Calculations on substitutional lithium on the aluminum site (4-fold site) in sillimanite (Al2SiO5) (1-in-8 replacement) with PBEsol yield a net spin moment of the cell of 2 μB and a largest spin moment on one atom of 0.481 μB. Calculations on substitutional selenium on the chlorine site in La2CN3Cl [Cmmm] (1-in-4 replacement) with PBEsol (remark: doubtful) yield a net spin moment of the cell of 0.267 μB and a largest spin moment on one atom of 0.050 μB. Calculations on substitutional silver on the zirconium site in orthorhombic SrZrO3 [Pnma] (1-in-8 replacement) with r2SCAN+rVV10 (remark: doubtful) yield a net spin moment of the cell of 0.111 μB and a largest spin moment on one atom of 0.043 μB. Calculations on a neutral oxygen monovacancy in PbVAsO6 [P312] (27-atom simulation cell) with PBEsol yield a net spin moment of the cell of 2 μB and a largest spin moment on one atom of 0.548 μB. With PBE0, we obtain for substitutional carbon on the gallium site in hexagonal YGaO3 [P6_3cm] (1-in-6 replacement) (remark: doubtful) a net spin moment of the cell of 0.500 μB and a largest spin moment on one atom of 0.085 μB. With LDA, we obtain for a neutral sulfur monovacancy (site 2 of 4) in MnS2 [Pm] (24-atom simulation cell) (remark: doubtful: a label or description may not fit the structure that was computed) a net spin moment of the cell of 1.579 μB and a largest spin moment on one atom of 2.732 μB. With r2SCAN, we obtain for a neutral O vacancy (next to 2 Co and 1 Ni) in Co3Ni2O8 [C2/m] (26-atom cell) a net spin moment of the cell of 8.025 μB and a largest spin moment on one atom of 1.613 μB. With LDA, we obtain for a neutral Cs vacancy in CsMnAs [P4/nmm] (24-atom cell) a net spin moment of the cell of 0.000 μB and a largest spin moment on one atom of 3.112 μB.